{"compound": "Al6PAs5", "space_group": "P3m1, No. 156", "method": "PBEsol", "remark": "doubtful: two programs disagree under PBEsol", "average high-frequency dielectric constant": 9.309, "static refractive index n(0) averaged over directions": 3.051}
{"compound": "BaTiN2", "space_group": "I-42d", "method": "PBEsol", "average high-frequency dielectric constant": 7.832, "static refractive index n(0) averaged over directions": 2.799, "ne − no": -0.157}
{"compound": "Cs2Na2CdP2", "space_group": "R-3m, No. 166", "method": "PBEsol", "remark": "doubtful", "average high-frequency dielectric constant": 5.626, "average κL at 300 K [W m-1 K-1]": 0.496, "lattice thermal conductivity perpendicular to the c axis at 300 K [W m-1 K-1]": 0.514, "lattice thermal conductivity κL along c at 300 K [W m-1 K-1]": 0.460, "mean phonon thermal conductivity κph at 300 K, excluding phonon-isotope scattering [W m-1 K-1]": 0.497, "static refractive index n(0) averaged over directions": 2.372}
{"compound": "Cs2ThCl4Br2", "space_group": "C2/m", "method": "PBEsol", "average high-frequency dielectric constant": 3.073, "static refractive index n(0) averaged over directions": 1.753}